Calculated properties

Formula	Symmetry	System	Method	Remark	Result
4H-silicon carbide	P6_3mc	Na_Si, 4H polytype, quasi-cubic (k) Si site, charge -3, no free-carrier scattering, 1e20 defects/cm³, averaged over directions	PBEsol (partly with r2SCAN force constants) + T-matrix and Boltzmann transport	the same calculation in r2SCAN missed its lab check on dopants that give free carriers; from a small supercell, whose images affect the defect strongly	κL (300 K, defect mass perturbation only) 414 W m⁻¹ K⁻¹
amorphous In-Zn-O with In:Zn = 1:2	-	In atom (neighbours O at 2.10, 2.16, 2.20 and 2.37 Å; nearest metal Zn at 2.94 Å; 1.84 Å from the defect) with the most spin in its sphere at an O vacancy (charge +1; the missing O was bonded to 2 In and 2 Zn; nearest metals In at 1.8 Å, Zn at 2.0 Å, In at 2.6 Å, Zn at 3.0 Å and Zn at 3.0 Å)	HSE06 on r2SCAN geometries	a learned potential made the glass; this form is never the stable one in HSE06	s-like net spin within the atom's PAW radius 0.106 electrons; p-projected spin density integrated over the atomic PAW sphere 0.078 electrons; atomic d spin population ρd within the PAW radius 0.009 electrons
the third transition state in the aqueous cleavage of the V-O bond of VO(OH)2-OVO(OH)2 (a cluster model of V2O5) by HF with H3O⁺	-	3 further explicit waters, etchant at 1 mol/L, its parts already together, a path on which the metal first binds the new group; at this point: V-O breaks	ωB97M-V/SMD//B3LYP-D4	-	intrinsic atomic orbital (IAO) charge on the V center 1.48 e; q_IAO(leaving O) -0.70 e
methylated amorphous SiO2 as a model for SiOCH, with 2.8 Si–CH3 nm⁻² and 1.4 OH nm⁻²	-	acetylacetone (enol) adsorbed, 1.45 nm² cell	optB88-vdW//r2SCAN+rVV10	not checked against measurements; one patch of a glass that a learned potential made; the slab may have a lower form	adsorption energy for molecular (undissociated) adsorption, negative if favourable -1.01 eV
KNbO3 perovskite	-	(001) film at +3% biaxial strain, space group Amm2, pseudocubic axes a ≤ b, single domain at 0 K and fixed strain	r2SCAN+rVV10 with PBEsol's Born charges and ε∞	this method missed its lab check; the cell is polar, so this may be a frozen ferroelectric's response	average static dielectric constant 30.4; static dielectric constant εs normal to the film plane 58.9; εs along a 16.1; b-axis static k value 16.1; c-axis static dielectric constant 58.9
gallium phosphide (GaP)	F-43m	Zn solute atom at an Ga lattice site, coherent TB on (111),, a rotation twin, charge -1	r2SCAN (VASP)	-	Q_Bader(Zn), site nearest the fault plane 0.6 e; closest zinc–phosphorus contact at the position nearest the plane of the fault 2.353 Å; off-center displacement of Zn at the site closest to the fault plane 0.01 Å; Bader charge on Zn in the bulk-like region far from the fault 0.6 e; minimum Zn–P distance far from the fault plane 2.350 Å; off-center displacement of Zn far from the fault 0.02 Å
Sb-doped wurtzite GaN with Sb on 4.17% of cation sites	-	stress-free, one quasi-random Ga46Sb2N48 cell, single domain	r2SCAN+rVV10	-	clamped-ion elastic stiffness C33 435 GPa
amorphous In-Ga-Zn-O (In:Ga:Zn = 4:2:3)	-	Zn atom (bonded to 4 O at 1.89 to 2.19 Å), defect-free, quenched sample 1	r2SCAN	such values missed their lab check; a learned potential made the glass	nuclear quadrupole coupling constant C_Q of ⁶⁷Zn -26.2 MHz; EFG tensor asymmetry 0.53
β-Si3N4(0001) terminated with 6.0 NH2 and 6.0 NH groups per nm²	-	reaction N-H* + N-SiHCl2* → (N)2SiHCl* + HCl (later ligand exchange; following N-H* + SiHCl3 → N-SiHCl2* + HCl; the grafted Si is bonded to one NH of the surface), 1.50 nm² cell	rev-vdW-DF2//r2SCAN+rVV10	r2SCAN+rVV10 missed its lab check on barriers; a higher saddle may lie on the way; the saddle covers only a later part of the step	forward reaction barrier, Ea,fwd 1.23 eV; ΔE‡_rev (adsorbed products) 0.29 eV; overall barrier height, largest energy difference between any state and a later, higher one, counting desorption 1.80 eV
sinoite (disilicon dinitride oxide)	-	Mg_Si	DD-RSH-CAM	the host's gap may be too wide	E(0/-) - E_VBM 2.30 eV; E_CBM - E(0/-) 5.81 eV; E(-/2-) - E_VBM 2.99 eV; E_CBM - E(-/2-) 5.12 eV
gaseous ZrCl2I	-	name: dichloroiodozirconium	ωB97X-D3(BJ)	-	stockholder (Hirshfeld) charge on Zr 0.50 e; q_Hirshfeld per Cl atom -0.19 e; stockholder (Hirshfeld) charge on I -0.12 e; Hirshfeld spin population on the Zr atom 0.96; Hirshfeld Nα − Nβ for each Cl atom 0.01; Hirshfeld spin population on the I atom 0.01
Zn-doped Al0.75Sc0.25N in the planar-constrained layered hexagonal phase (6.25% cation substitution, compensating vacancies at 2.08% of N sites)	-	stress-free, one quasi-random Al33Sc12Zn3N47 cell	r2SCAN+rVV10	-	average volume per cation 21.47 Å3; ratio of lattice constants c/a 1.241
pristine CoSi2(111) terminated by a complete Si–Co–Si triple layer	-	O atom (bonded to H and C; donating an H bond to O) of intact adsorbed acetylacetone (enol), coverage 0.91 per nm²	r2SCAN+rVV10	-	O–H bond length 1.01 Å; O–C bond length 1.30 Å; H···O distance of the donated hydrogen bond 1.58 Å; height along the surface normal, measured from the adsorbate-free slab's topmost heavy atom 2.8 Å
SiH2Cl2 adsorbed on the W(110) surface	-	-	detailed balance with unit sticking on r2SCAN+rVV10//rev-vdW-DF2	the same calculation in rev-vdW-DF2 missed its lab check on binding energies; some starts fell apart, so it may be short-lived	common logarithm of the desorption rate coefficient k_des in s⁻¹ at 200 °C -16.4; common logarithm of the desorption rate coefficient k_des in s⁻¹ at 300 °C -10.6; common logarithm of the desorption rate coefficient k_des in s⁻¹ at 400 °C -6.6
a-InGaZnO4 obtained at a quenching rate of 3 K ps⁻¹	-	O atom (bonded to 2 Ga and 1 Zn; 3.35 Å from the defect) at interstitial H (charge -1; as a hydroxyl; nearest metals Ga at 2.4 Å, In at 2.5 Å, Zn at 2.6 Å, In at 2.6 Å and Ga at 3.5 Å)	LAK on r2SCAN geometries	such values missed their lab check; a learned potential made the glass; metals trap two of the electrons, and in HSE06 such forms are almost never as stable as charge +1; includes a lasting rearrangement of the glass	¹⁷O QCC (C_Q) 3.77 MHz
two-atom system of uncharged Mg and Te in free space	-	lowest electronic state found, relative to the separate atoms	scalar-relativistic MP2	not checked against measurements; the basis may hold a barely bound electron too tightly	interatomic potential at 0.4 Å 2235.4 eV